Computed values

HCOOH* + F* → HCOO* + HF* on Mo(110) predosed to 7.1 F per nm², 1.12 nm² cell; r2SCAN+rVV10//rev-vdW-DF2 (remark: the same calculation in rev-vdW-DF2 missed its lab check on clean surfaces' barriers; the layer rearranges into a higher form than its reference, and a lower one may exist; an adsorbed state may be short-lived); reverse activation barrier from the separately adsorbed products: 0.08 eV